With PBEsol, we obtain for a P-on-Te substitution (PTe) (10-fold site) in Tl5Te3 (thallium telluride) (I4/mcm, no. 140) (sublattice concentration 1/12) a N(E) within ~0.4 eV of E_F of 0.394 states/eV per atom.
Calculations on a neutral N vacancy (next to 6 Ti) in HfTi3C2N2 (P4/mmm) (32-atom cell) with vdW-DF3-opt2 yield a N(E) within ~0.4 eV of E_F of 0.290 states/eV per atom.
Calculations on a neutral Si vacancy (site 7 of 8) in SnGeSi4 (P3m1) (36-atom cell) with r²SCAN yield a N(E) within ~0.4 eV of E_F of 0.136 states/eV per atom.
Calculations on RhNiCu2 (I-4m2) with PBEsol yield a N(E) within ~0.4 eV of E_F of 1.151 states/eV per atom, a spin polarization near E_F of -26.94 % and a maximum site-projected spin moment of 0.558 μB.
Calculations on an In-on-Mo substitution (InMo) in Mo-Al compound MoAl5 (P6322, no. 182) (sublattice concentration 1/8) with SG4 yield a N(E) within ~0.4 eV of E_F of 0.293 states/eV per atom.
Calculations on HfTaSn2S8 (hafnium tantalum tin sulfide) (C2/m, no. 12) with r²SCAN+D3(BJ) yield a N(E) within ~0.4 eV of E_F of 0.220 states/eV per atom.
With TM, we obtain for the Ca-Pt-Cu compound Ca2Pt3Cu (R-3m, no. 166) a N(E) within ~0.4 eV of E_F of 0.505 states/eV per atom.
With PBEsol, we obtain for the neutral N self-interstitial (N(i)) in Ga8N3P3Sb2 (Pm, no. 6) (supercell size: 32 atoms) a N(E) within ~0.4 eV of E_F of 0.137 states/eV per atom.
Calculations on Cu substituting for Fe (site 2 of 4) in Hf3Fe8Sn (Cm) (1 in 24) with PBEsol yield a N(E) within ~0.4 eV of E_F of 0.864 states/eV per atom, a spin polarization near E_F of -7.21 %, a net magnetic moment of the simulation cell (spin only) of 36.12 μB and a maximum site-projected spin moment of 1.821 μB.
With r²SCAN, we obtain for a Ni-on-Co substitution (NiCo) (site 3 of 4) in Co-Pt compound CoPt (R3m, no. 160) (25% Ni substitution) a N(E) within ~0.4 eV of E_F of 0.973 states/eV per atom, a spin polarization near E_F of -51.93 %, a net magnetic moment of the simulation cell (spin only) of 7.62 μB and a maximum site-projected spin moment of 2.087 μB.
Calculations on a neutral Nb vacancy in Ta2Nb (I4/mmm) (27-atom cell) with HSE06 yield a N(E) within ~0.4 eV of E_F of 1.082 states/eV per atom.
With PBEsol, we obtain for a B-on-N substitution (BN) (next to 3 Hf and 3 Nb) in HfTiNbN3 (hafnium titanium niobium nitride) (P3m1, no. 156) (sublattice concentration 1/27) (remark: doubtful: the result may have an error that comes from the set-up or the analysis) a N(E) within ~0.4 eV of E_F of 0.389 states/eV per atom.
With r²SCAN, we obtain for Be substituting for Al in B2 RuAl (Pm-3m) (6.25% Be) a N(E) within ~0.4 eV of E_F of 0.744 states/eV per atom.
Calculations on a Ga-on-Ge substitution (GaGe) (site 3 of 3) in La2Pt3AgGe4 (lanthanum platinum silver germanide) (C222, no. 21) (sublattice concentration 1/12) with HSE06 yield a N(E) within ~0.4 eV of E_F of 0.366 states/eV per atom.
Calculations on the Ru-Zn compound RuZn6 (Fm-3m, no. 225) with optB88-vdW yield a N(E) within ~0.4 eV of E_F of 0.348 states/eV per atom.
Calculations on a neutral missing Hf atom (VHf) (next to 4 Ag, 2 Cu and 8 Hf) in Hf-Ag-Cu compound Hf2AgCu (P4mm, no. 99) (supercell size: 32 atoms) with PBEsol yield a N(E) within ~0.4 eV of E_F of 0.593 states/eV per atom.
With r²SCAN, we obtain for a neutral missing Ba atom (VBa) (site 1 of 3) in Ba-Au-Ag compound Ba5AuAg4 (P4/mmm, no. 123) (supercell size: 40 atoms) a N(E) within ~0.4 eV of E_F of 0.768 states/eV per atom.
Calculations on a Na-on-Li substitution (NaLi) in Rb2LiCdF6 (rubidium lithium cadmium fluoride) (Fm-3m, no. 225) (sublattice concentration 1/4) with LDA yield a N(E) within ~0.4 eV of E_F of 0.699 states/eV per atom.
With PBEsol, we obtain for neutral O at an interstitial site (O(i)) in Y-Ni-Zn compound YNi3Zn2 (Cmmm, no. 65) (supercell size: 36 atoms) a N(E) within ~0.4 eV of E_F of 0.621 states/eV per atom.
Calculations on a Mn-on-Mg substitution (MnMg) in Mg-Pd-Zn compound Mg2PdZn5 (I4/mmm, no. 139) (sublattice concentration 1/8) with r²SCAN+rVV10 yield a N(E) within ~0.4 eV of E_F of 0.305 states/eV per atom, a spin polarization near E_F of -11.49 % and a maximum site-projected spin moment of 3.825 μB.
With LDA, we obtain for Bi substituting for Sn (site 2 of 4) in TaSn4S6Se4 (P3m1) (1 in 12) a N(E) within ~0.4 eV of E_F of 0.249 states/eV per atom.
With LDA, we obtain for a Ge-on-Ga substitution (GeGa) in Ba-Zn-Ga compound BaZn3Ga4 (P4/mmm, no. 123) (sublattice concentration 1/16) a N(E) within ~0.4 eV of E_F of 0.359 states/eV per atom.
With PBEsol, we obtain for Ba2CaRuO6 (I4/m) (remark: not the ground state) a N(E) within ~0.4 eV of E_F of 0.414 states/eV per atom, a spin polarization near E_F of 58.04 % and a maximum site-projected spin moment of 1.000 μB.
With PBEsol, we obtain for the Mo-Ir-Cu compound Mo3Ir2Cu3 (R32, no. 155) a N(E) within ~0.4 eV of E_F of 0.674 states/eV per atom.